First-principles data

Within LAK on r2SCAN geometries, AlP (F-43m) with Sn on 1.56% of the Al sites (3.8×10²⁰ cm⁻³) (periodic array of neutral dopants, at the undoped r2SCAN lattice, no spin-orbit coupling) (remark: not checked against measurements) is found to have a band velocity relative to the undoped band's (corrected for the array's band folding, at the Fermi surface) of 0.97, a spectral weight kept by the unfolded band (at the Fermi surface) of 95 %, a share of the band on Sn (at the Fermi surface) of 5.9 % and a share of the band on the replaced atom before doping (at the Fermi surface) of 0.9 %.
MgZnO2:Si (space group Pmc2₁) with Si substituting 12.5% of Mg, [Si_Mg] = 2.6×10²¹ cm⁻³ (ordered alloy, periodic array of neutral dopants, at the undoped r2SCAN lattice, no spin-orbit coupling) was studied in LAK on r2SCAN geometries (remark: not checked against measurements), where its band velocity relative to the undoped band's (corrected for the array's band folding, at the Fermi surface) equals 0.86, its spectral weight kept by the unfolded band (at the Fermi surface) equals 86 %, its share of the band on Si (at the Fermi surface) equals 1.4 % and its share of the band on the replaced atom before doping (at the Fermi surface) equals 0.9 %.
Si-substituted GaSb (F-43m, Ga-site dopant fraction 6.25%, dopant concentration 1.1×10²¹ cm⁻³) (periodic array of neutral dopants, at the undoped r2SCAN+rVV10 lattice, no spin-orbit coupling) was studied in r2SCAN (remark: not checked against measurements), where its band velocity relative to the undoped band's (corrected for the array's band folding, at the Fermi surface) equals 0.99, its spectral weight kept by the unfolded band (at the Fermi surface) equals 89 %, its share of the band on Si (at the Fermi surface) equals 6.1 % and its share of the band on the replaced atom before doping (at the Fermi surface) equals 2.9 %.
BP (F-43m) with Be replacing 1.56% of the B atoms (6.7×10²⁰ cm⁻³) (periodic array of neutral dopants, at the undoped r2SCAN lattice, no spin-orbit coupling) was studied in LAK on r2SCAN geometries (remark: not checked against measurements), where its band velocity relative to the undoped band's (corrected for the array's band folding, at the Fermi surface) equals 0.96, its spectral weight kept by the unfolded band (at the Fermi surface) equals 88 %, its share of the band on Be (at the Fermi surface) equals 2.8 % and its share of the band on the replaced atom before doping (at the Fermi surface) equals 0.7 %.
anatase TiO2 (I41/amd) with Ta at 1.56% of the Ti positions and a dopant density of 4.6 × 10²⁰ /cm³ (periodic array of neutral dopants, at the undoped r2SCAN lattice, no spin-orbit coupling) was studied in LAK on r2SCAN geometries (remark: not checked against measurements), where its band velocity relative to the undoped band's (corrected for the array's band folding, at the Fermi surface) equals 1, its spectral weight kept by the unfolded band (at the Fermi surface) equals 99 %, its share of the band on Ta (at the Fermi surface) equals 0.5 % and its share of the band on the replaced atom before doping (at the Fermi surface) equals 1.5 %.
2H-WSe2 (P63/mmc) with C on 2.08% of the Se sites (6.7×10²⁰ cm⁻³) (bulk layered crystal, periodic array of neutral dopants, at the undoped r2SCAN+rVV10 lattice, no spin-orbit coupling) was studied in LAK on r2SCAN+rVV10 geometries (remark: not checked against measurements), where its band velocity relative to the undoped band's (corrected for the array's band folding, valence band, at the level that one hole per dopant would reach) equals 0.69, its spectral weight kept by the unfolded band (valence band, at the level that one hole per dopant would reach) equals 81 %, its share of the band on C (valence band, at the level that one hole per dopant would reach) equals 1.4 % and its share of the band on the replaced atom before doping (valence band, at the level that one hole per dopant would reach) equals 0.5 %.
InGaZnO4 (R3m) with Ta on 6.25% of the Zn sites (7.7×10²⁰ cm⁻³) (crystal with Ga and Zn in separate layers, periodic array of neutral dopants, at the undoped r2SCAN lattice, site symmetry m, no spin-orbit coupling) was studied in r2SCAN (remark: not checked against measurements), where its band velocity relative to the undoped band's (corrected for the array's band folding, at the Fermi surface) equals 0.97, its spectral weight kept by the unfolded band (at the Fermi surface) equals 94 %, its share of the band on Ta (at the Fermi surface) equals 1.7 % and its share of the band on the replaced atom before doping (at the Fermi surface) equals 0.5 %.
Within r2SCAN, anatase TiO2 (I41/amd) with Ce on 1.56% of the Ti sites (4.6×10²⁰ cm⁻³) (periodic array of neutral dopants, at the undoped r2SCAN lattice, no spin-orbit coupling) (remark: not checked against measurements) is found to have a band velocity relative to the undoped band's (corrected for the array's band folding, conduction band, at the level that one electron per dopant would reach) of 0.92, a spectral weight kept by the unfolded band (conduction band, at the level that one electron per dopant would reach) of 77 %, a share of the band on Ce (conduction band, at the level that one electron per dopant would reach) of 11 % and a share of the band on the replaced atom before doping (conduction band, at the level that one electron per dopant would reach) of 1.5 %.